DFT results

P-6m2 GaSe(0001) on R-3m Bi2Se3(0001) by r²SCAN+rVV10 → work of separation 0.226 J/m2, shortest interatomic distance across the interface 3.49 angstrom, interface dipole Δ -0.0941 eV